First-principles data

At the DFT (PBE) level, the MnP-type zirconium monotelluride (100) surface (Pnma, no. 62) (3.7 Å slab) shows an average distance from each atom to its closest neighbor of 2.889 angstrom, a film thickness measured between the outermost atomic centers of 3.431 angstrom and a minimum nearest-neighbour distance of 2.889 angstrom.

According to r²SCAN+SOC, a (100)-oriented surface of ThRh2Si2 (thorium rhodium silicide) (I4/mmm, no. 139) (6.1 Å slab) has an E_vac − EF of 4.14 eV.

According to rev-vdW-DF2, O_N in TaNbCN (P3m1, no. 156) (25% O doping, -0.5% biaxial strain in the (0001) plane) has a density of states within about 0.4 eV of the Fermi energy of 0.365 states/eV per atom.

At the PET-OMat-S+D3(BJ) (machine-learned potential) level, a sheet of MoSTe (P63mc) (3 layers) shows a cleaving energy of 0.66 J/m2.

At the SevenNet-0 (machine-learned potential) level, a neutral N vacancy (6-fold site) in MgHf2N3I (P4/mmm) (28-atom cell, from the pure elements) shows an E_f of 3.24 eV.

At the DFT-LDA level, a neutral Se vacancy in ZnGa2S2Se2 (Cmm2) (28-atom cell) shows an average outward displacement of the defect's nearest neighbors of -0.126 angstrom and a displacement d_max of the most displaced host atom of 0.541 angstrom.

According to HSE06 hybrid DFT, a sheet of WMoSe4 (Pmmn) (1 layer) has a CBM depth below vacuum of 3.53 eV.

According to PET-OMat-S+D3(BJ) (machine-learned potential), V_In^{0} (site 2 of 2) in ordered In0.5Al0.5P0.75As0.25 (Cm, no. 8) (+0.5% biaxial epitaxial strain on (001) (ordered-phase indexing), 48-atom simulation cell, elemental phases as reference) has an E_f of 4.05 eV.

According to HSE03, the ilmenite nickel(II) titanate (10-11) surface (8.4 Å slab) has a CBM depth below vacuum of 3.69 eV.

At the r2SCAN meta-GGA level, As_P in Pd3P (palladium phosphide) (Pnma, no. 62) (substitution level 1/8) shows a cell parameter a of 6.103 angstrom, a b of 7.444 angstrom, a cell length c of 5.207 angstrom, a mean distance between the dopant and its 8 nearest neighbours of 2.496 angstrom and a relative change in volume per atom of 0.920 %.

At the DFT (PBEsol) level, Rb_Cs in Cs2CuF6 (cesium copper fluoride) (Fm-3m, no. 225) (12.5% Rb doping) shows a net spin magnetisation per cell of 4 Bohr magnetons and a largest local spin magnetic moment μ_spin of 0.464 Bohr magnetons.

According to SevenNet-l3i5 (machine-learned potential), Sc2SiGeO7 (Cm) has a polycrystalline transverse sound velocity of 4.010 km s⁻¹ and a Debye temperature derived from elastic moduli of 578.8 K.